DFT results

At the r²SCAN level, Rh on Ga's site in GaAl3P4 (space group P-43m) (an ordered alloy) (remark: this charge state isn't settled) shows a Bader charge of the Rh atom in charge state 0 of 0.06 e.
According to r²SCAN, rhodium at the zirconium position in ordered Hf<sub>0.5</sub>Zr<sub>0.5</sub>O<sub>2</sub> (space group P2<sub>1</sub>) (chemically ordered alloy) has a Bader charge of the Rh atom in charge state -3 of 0.61 e and a Bader charge of the Rh atom in charge state -5 of -0.17 e.